{"formula": "4H-SiC", "case": "Cl on the C site complexed with a C monovacancy, energetically preferred configuration in each charge state", "xc": "hybrid DFT (HSE06)", "remark": "not checked against measurements", "lowest principal elastic dipole moment at charge +2 and EF = Ev (positive sign: defect expands the lattice) [eV]": -6.2, "middle eigenvalue of the elastic dipole tensor, charge state +2, EF at the valence band maximum (positive for lattice expansion) [eV]": 13.9, "highest elastic dipole principal value for the defect with charge +2, Fermi level at the top of the valence band (expansion positive) [eV]": 26.3}
{"formula": "HfO₂", "sg": "Pca2₁, No. 29", "case": "C on the O site complexed with an interstitial H atom, energetically preferred configuration in each charge state", "xc": "DFT (r2SCAN)", "remark": "not checked against measurements", "lowest principal elastic dipole moment at charge -3 and EF = Ev (positive sign: defect expands the lattice) [eV]": 8.0, "middle eigenvalue of the elastic dipole tensor, charge state -3, EF at the valence band maximum (positive for lattice expansion) [eV]": 17.9, "highest elastic dipole principal value for the defect with charge -3, Fermi level at the top of the valence band (expansion positive) [eV]": 25.9}
{"formula": "β-Ga2O3", "sg": "C2/m", "case": "F on O's site next to Li on Ga's site, in its lowest form at each charge", "xc": "DD-r²SCAN", "remark": "the supercell may bias an open shell's anisotropy; not checked against measurements", "lowest principal elastic dipole moment at charge +1 and EF = Ev (positive sign: defect expands the lattice) [eV]": 0.3, "middle eigenvalue of the elastic dipole tensor, charge state +1, EF at the valence band maximum (positive for lattice expansion) [eV]": 2.3, "highest elastic dipole principal value for the defect with charge +1, Fermi level at the top of the valence band (expansion positive) [eV]": 6.4}
{"formula": "wurtzite GaN", "sg": "P6₃mc, No. 186", "case": "B on the Ga site complexed with Li on the Ga site, energetically preferred configuration in each charge state", "xc": "DFT (r2SCAN)", "remark": "not checked against measurements", "lowest principal elastic dipole moment at charge -1 and EF = Ev (positive sign: defect expands the lattice) [eV]": -15.8, "middle eigenvalue of the elastic dipole tensor, charge state -1, EF at the valence band maximum (positive for lattice expansion) [eV]": -12.4, "highest elastic dipole principal value for the defect with charge -1, Fermi level at the top of the valence band (expansion positive) [eV]": -11.8}